{"formula": "Pt3Al", "sg": "Pm-3m", "case": "-2.4% biaxial strain in the (001) plane", "xc": "PBEsol", "remark": "doubtful", "strain energy Es [meV/atom]": 21.07}
{"formula": "Ba2NaIn", "sg": "No. 225", "xc": "HSE06", "formation energy [eV per atom]": -0.26}
{"formula": "GaSeI", "sg": "No. 11", "expt.": "GaSeI (phase not stated): density = 4.23 g/cm³", "xc": "r2SCAN+D3(BJ)", "calculated density [g/cc]": 4.714, "mean NN distance [Å]": 2.477, "a-axis lattice constant [Å]": 5.226, "b-axis lattice constant [Å]": 3.946, "c-axis lattice parameter [Å]": 9.418, "lattice angle β of the conventional cell [deg]": 91.04}
{"formula": "Hf3Sb", "sg": "Pm-3n", "xc": "PBEsol", "mean atomic volume [Å3/atom]": 20.8}
{"formula": "Ta2NbV3AsP5", "sg": "No. 8", "xc": "SevenNet-0 (machine-learned potential)", "aggregate shear-wave velocity VS [km s⁻¹]": 2.868, "Debye temperature from elastic constants [K]": 387.7}
{"formula": "BeO2", "sg": "No. 205", "case": "(001)-plane biaxial strain: -1%", "xc": "PBEsol", "theoretical lowest direct bandgap [eV]": 4.313}
{"formula": "WC-type MoN", "xc": "PET-OMAD-S (machine-learned potential)", "C44 [GPa]": 97.25, "Hill-averaged Poisson ratio": 0.336, "aggregate compressional wave velocity VP [km s⁻¹]": 7.264, "aggregate shear-wave velocity VS [km s⁻¹]": 3.612, "Debye temperature from elastic constants [K]": 562.1}
{"formula": "ErScO2", "sg": "R-3m", "xc": "WC", "magnetic moment [μB/atom]": 0.67}